Simulation summary

[RPBE//r2SCAN+rVV10] fluorinated rutile GeO2(110) surface with 5.6 terminal and 5.6 bridging F atoms per nm², in which 1.9 O atoms per nm² are then each replaced by 2 F, 1.07 nm² supercell (remark: a rebuilt layer, which a real surface needn't reach; sensitive to the slab's thickness): vacuum potential energy step change from the unmodified surface, relative to the deep-slab potential = 0.06 eV
[HSE06//r2SCAN+rVV10] 4H-polytype SiC(000-1) with a single H on each top C atom, after it has adsorbed 12.2 H per nm², 0.98 nm² supercell (remark: a rebuilt layer, which a real surface needn't reach; on the hexagonally stacked one of this polytype's two terraces; r2SCAN+rVV10 missed its lab check on level shifts): vacuum potential energy step change from the unmodified surface, relative to the deep-slab potential = 0.71 eV
[r2SCAN+rVV10] initially bare Si(100), with buckled dimers (p(2×2)), after adsorbing 3.4 S per nm², 1.18 nm² cell (remark: a rebuilt layer, which a real surface needn't reach; this method missed its lab check on level shifts): vacuum potential energy step change from the unmodified surface, relative to the deep-slab potential = 0.53 eV
[HSE06//r2SCAN+rVV10] diamond(100)-(2×1) with each dimer atom capped by one H, plus 1.0 nm⁻² adsorbed HCl, 1.01 nm² supercell (remark: a rebuilt layer, which a real surface needn't reach; r2SCAN+rVV10 missed its lab check on level shifts): vacuum potential energy step change from the unmodified surface, relative to the deep-slab potential = 0.37 eV
[RPBE//r2SCAN+rVV10] initially bare Si0.5Ge0.5(100)-p(2×2) with buckled dimers after adsorption of 4.9 H per nm², 1.23 nm² supercell (remark: one random arrangement of the alloy; r2SCAN+rVV10 missed its lab check on level shifts): vacuum potential energy step change from the unmodified surface, relative to the deep-slab potential = -0.13 eV
[rev-vdW-DF2//r2SCAN+rVV10] Cl-terminated Ge(100)-(2×1), one Cl per dimer atom, after substituting F for 0.8 Cl per nm², 1.28 nm² supercell (remark: r2SCAN+rVV10 missed its lab check on level shifts): vacuum potential energy step change from the unmodified surface, relative to the deep-slab potential = 0.07 eV